amorphous HfO2, reaction Hf-O + H2S → Hf-SH + H-O of one molecule with one Hf-O bond, at one 2.01 Å bond picked as typical, with the attacked Hf bonded to 5 O, and the leaving O to 3 Hf at angles of 104° and 137° to the bond, before the molecule comes | r2SCAN+rVV10 (remark: a learned potential made the glass) | Bader charge of the attacked Hf: 2.60 e | Bader charge of the leaving O: -1.30 e